Computed values

| compound | space group | case | theory | surface energy per unit area [J/m2] |
|---|---|---|---|---|
| Ag2CdSnSeS3 | Pc | (230) surface | r²SCAN | 0.34 |
| NpPd8(211) | #139 | - | r²SCAN | 1.60 |
| ScHfN2(31-1) | #12 | - | r²SCAN | 1.61 |
| rutile TaO2(111) | - | - | r²SCAN | 1.33 |